Computed values

Mg3Si2GeSb6 (P31m) by MACE-MPA-0 (machine-learned potential) => arithmetic mean of the Voigt and Reuss shear moduli 6.32 GPa, modulus of elasticity (Hill average) 17.94 GPa, elastic modulus C11 42.68 GPa, elastic modulus C12 34.17 GPa, elastic modulus C13 30.26 GPa, elastic modulus C33 55.49 GPa
cubic CaTiO3 (Pm-3m) by MACE-MPA-0 (machine-learned potential) => arithmetic mean of the Voigt and Reuss shear moduli 101.2 GPa, modulus of elasticity (Hill average) 255.6 GPa, elastic modulus C11 332.5 GPa, elastic modulus C12 104.1 GPa, elastic modulus C44 93.29 GPa; vs lab value: CaTiO3 (perovskite, Pnma): shear modulus = 104 GPa
Ca2ZrRuO6 (C2/m) by SevenNet-0 (machine-learned potential) => arithmetic mean of the Voigt and Reuss shear moduli 59.45 GPa, modulus of elasticity (Hill average) 158.1 GPa, VRH Poisson's ratio 0.330, polycrystalline longitudinal sound velocity 6.971 km s⁻¹, vt (polycrystal) 3.513 km s⁻¹, θD from elastic constants 502.6 K
Ti3Ta3C4Si2 (P3m1) by SevenNet-0 (machine-learned potential) => arithmetic mean of the Voigt and Reuss shear moduli 84.74 GPa, modulus of elasticity (Hill average) 223.5 GPa, elastic modulus C11 305.1 GPa, elastic modulus C12 142.4 GPa, elastic modulus C13 166.8 GPa, elastic modulus C33 288.4 GPa
Pb2SSe (R-3m) by PET-OMat-S (machine-learned potential) => arithmetic mean of the Voigt and Reuss shear moduli 24.32 GPa, modulus of elasticity (Hill average) 62.44 GPa, elastic modulus C11 79.46 GPa, elastic modulus C12 27.16 GPa, elastic modulus C13 38.28 GPa, elastic modulus C33 66.81 GPa
Cu2BiSb (P-6m2) by PET-OMAD-S (machine-learned potential) => arithmetic mean of the Voigt and Reuss shear moduli 31.76 GPa, modulus of elasticity (Hill average) 84.18 GPa, elastic modulus C11 118.3 GPa, elastic modulus C12 65.69 GPa, elastic modulus C13 56.97 GPa, elastic modulus C33 127.8 GPa
InGaAl2Sb4 (R3m) by SevenNet-l3i5 (machine-learned potential) => arithmetic mean of the Voigt and Reuss shear moduli 15.85 GPa, modulus of elasticity (Hill average) 41.69 GPa, elastic modulus C11 62.26 GPa, elastic modulus C12 27.77 GPa, elastic modulus C13 23.87 GPa, elastic modulus C33 63.23 GPa
GeSi3 (P3m1) by GFN1-xTB (tight binding) => arithmetic mean of the Voigt and Reuss shear moduli 41.11 GPa, modulus of elasticity (Hill average) 105.5 GPa, elastic modulus C11 143.3 GPa, elastic modulus C12 55.19 GPa, elastic modulus C13 42.31 GPa, elastic modulus C33 162.2 GPa
zinc-blende SiGe (F-43m) by PET-OMat-S (machine-learned potential) => arithmetic mean of the Voigt and Reuss shear moduli 53.24 GPa, modulus of elasticity (Hill average) 128.3 GPa, ΔE relative to Cm 7.59 meV/atom
InBNAs (R3m) by MACE-MPA-0 (machine-learned potential) => arithmetic mean of the Voigt and Reuss shear moduli 23.96 GPa, modulus of elasticity (Hill average) 64.65 GPa, elastic modulus C11 115.5 GPa, elastic modulus C12 44.04 GPa, elastic modulus C13 45.96 GPa, elastic modulus C33 142.8 GPa
Cs4NbPtF12 (P-3m1) by SevenNet-l3i5 (machine-learned potential) => arithmetic mean of the Voigt and Reuss shear moduli 4.11 GPa, modulus of elasticity (Hill average) 10.93 GPa, elastic modulus C11 28.03 GPa, elastic modulus C12 11.55 GPa, elastic modulus C13 6.94 GPa, elastic modulus C33 8.72 GPa
MgZnSn2O6 (Cm) by rigid-ion Morse (force field) => arithmetic mean of the Voigt and Reuss shear moduli 36.57 GPa, modulus of elasticity (Hill average) 96.76 GPa, VRH Poisson's ratio 0.323, polycrystalline longitudinal sound velocity 4.887 km s⁻¹, vt (polycrystal) 2.499 km s⁻¹, θD from elastic constants 364.1 K
HfZr2N3 (Immm) by PET-OMat-S (machine-learned potential) => arithmetic mean of the Voigt and Reuss shear moduli 131.2 GPa, modulus of elasticity (Hill average) 333.2 GPa, VRH Poisson's ratio 0.270, polycrystalline longitudinal sound velocity 6.686 km s⁻¹, vt (polycrystal) 3.754 km s⁻¹, θD from elastic constants 543.5 K
GaAlSb2 (P-4m2) by DFT (PBEsol) => arithmetic mean of the Voigt and Reuss shear moduli 30.05 GPa, modulus of elasticity (Hill average) 75.84 GPa, elastic modulus C11 98.89 GPa, elastic modulus C12 21.66 GPa, elastic modulus C13 39.04 GPa
CaSrSn2O6 (Fm-3m) by MACE-MPA-0+D3(BJ) (machine-learned potential) => arithmetic mean of the Voigt and Reuss shear moduli 87.98 GPa, modulus of elasticity (Hill average) 221.5 GPa, ΔE relative to P4/mmm 2.02 meV/atom, VRH Poisson's ratio 0.259, polycrystalline longitudinal sound velocity 6.884 km s⁻¹, vt (polycrystal) 3.927 km s⁻¹
ZrTa2C2Si (P-3m1) by MACE-MPA-0 (machine-learned potential) => arithmetic mean of the Voigt and Reuss shear moduli 76.68 GPa, modulus of elasticity (Hill average) 203.9 GPa, elastic modulus C11 338.7 GPa, elastic modulus C12 133.2 GPa, elastic modulus C13 147.0 GPa, elastic modulus C33 268.2 GPa